Calculated properties

Within r2SCAN+U+rVV10, the (0001) surface of Mn13Ge2I24 in P-31c is found to have a surface energy of 0.13 J m⁻².

Within r2SCAN, a (10-10)-oriented surface of W4Co15 in P63/m is found to have a surface energy of 2.68 J m⁻².

A (001)-oriented surface of CsTaWO5F2 in P1 was studied in r2SCAN+rVV10, where its surface energy equals 0.23 J m⁻².

Within r2SCAN, a (312)-oriented surface of Ba4Ga8Ge15 in I-42m (remark: may be polar) is found to have a surface energy of 0.96 J m⁻².

A (331)-oriented surface of HfAuIn in F-43m was studied in PBEsol (remark: may be polar), where its surface energy equals 1.68 J m⁻².

A (010)-oriented surface of Ta17C9N10 in C2/m was studied in r2SCAN, where its surface energy equals 1.52 J m⁻².

Within r2SCAN+rVV10, a (111)-oriented surface of iridium trifluoride in Im-3 (remark: may be polar) is found to have a surface energy of 1.20 J m⁻².

The (01-14) surface of LiAgGa2O4 in P-3m1 was studied in r2SCAN, where its surface energy equals 1.09 J m⁻².

Within r2SCAN, a (210)-oriented surface of C15 HfCo2 is found to have a surface energy of 2.63 J m⁻².

The (130) surface of CsCuZrSe3 in Cmcm was studied in r2SCAN, where its surface energy equals 0.32 J m⁻².

Within r2SCAN, a (20-21)-oriented surface of HfWC2 in P63/mmc is found to have a surface energy of 3.02 J m⁻².

A (10-11)-oriented surface of YAl3C3 in P63/mmc was studied in r2SCAN+rVV10 (remark: may be polar), where its surface energy equals 2.26 J m⁻².

Within r2SCAN, the (101) surface of Ti5TaAlSnO in Pmn21 is found to have a surface energy of 1.74 J m⁻².

Within r2SCAN, the (110) surface of MgNb2O6 in Pbcn is found to have a surface energy of 1.12 J m⁻².

Within r2SCAN, a (10-11)-oriented surface of distrontium germanide in P-62m is found to have a surface energy of 0.64 J m⁻².

Within r2SCAN, the (10-11) surface of CaAs2O6 in P-31m is found to have a surface energy of 0.86 J m⁻².

Within r2SCAN, a (112)-oriented surface of Hf2Ni2InSb in I-42d (no spin) (remark: may be polar) is found to have a surface energy of 1.85 J m⁻².

Within r2SCAN, a (100)-oriented surface of strontium metatantalate in P4/m is found to have a surface energy of 1.24 J m⁻².

A (20-1)-oriented surface of Bi6RhThO8(NO3)8 in Cm was studied in r2SCAN+rVV10 (remark: perhaps lowered by a distortion), where its surface energy equals 0.37 J m⁻².

A (101)-oriented surface of PrNiGa in Pnma (no spin) was studied in r2SCAN, where its surface energy equals 0.93 J m⁻².

Within PBEsol, a (001)-oriented surface of niobium arsenide in Pmmn is found to have a surface energy of 1.15 J m⁻².

A (001)-oriented surface of Zr3WRe5 in Cmcm was studied in r2SCAN, where its surface energy equals 3.02 J m⁻².

Within r2SCAN, a (100)-oriented surface of Ca15Sc(BO3)(SeO3)15 in P1 is found to have a surface energy of 0.25 J m⁻².

Within r2SCAN+rVV10, a (100)-oriented surface of BaTaO3 in Pm-3m is found to have a surface energy of 1.52 J m⁻².

A (10-1)-oriented surface of Rb7Ce4GdS12 in P2/m was studied in r2SCAN, where its surface energy equals 0.35 J m⁻².

A (01-11)-oriented surface of CaBeAlPN4 in P31 was studied in r2SCAN (remark: may be polar), where its surface energy equals 2.05 J m⁻².

A (1-10)-oriented surface of In2Ga3AlAs6 in P1 was studied in r2SCAN+rVV10, where its surface energy equals 0.79 J m⁻².

Within r2SCAN+D4, a (01-12)-oriented surface of beta-copper iodide in P-3m1 is found to have a surface energy of 0.19 J m⁻².

Within r2SCAN, a (201)-oriented surface of IrPt3Si2 in P-4m2 is found to have a surface energy of 2.00 J m⁻².

A (01-1)-oriented surface of Ga4Sn3Ta3S20 in P1 was studied in r2SCAN (remark: perhaps lowered by a distortion), where its surface energy equals 0.10 J m⁻².

A (101)-oriented surface of ScTaC in Imma was studied in r2SCAN, where its surface energy equals 2.47 J m⁻².

The (01-12) surface of SrPbGaTaO6 in R3 was studied in r2SCAN, where its surface energy equals 1.08 J m⁻².